{"formula": "cubic Nb3Zn", "sg": "Pm-3n, cubic", "xc": "SevenNet-0 (machine-learned potential)", "formation energy [eV per atom]": 0.0}
{"formula": "trigonal Hf2NiCu3Al2", "sg": "P3m1, trigonal", "xc": "OFR2", "remark": "doubtful: it includes the strain energy of another functional's geometry", "formation energy [eV per atom]": -0.4}
{"formula": "monoclinic VPdIr4", "sg": "C2/m, monoclinic", "xc": "OFR2", "remark": "doubtful: it includes the strain energy of another functional's geometry", "formation energy [eV per atom]": -0.2}
{"formula": "tetragonal Sc2Ag2Cu2InGa", "sg": "P-4m2, tetragonal", "case": "SL with (m, n) = (1, 1)", "xc": "DFT (r2SCAN)", "formation energy [eV per atom]": -0.3}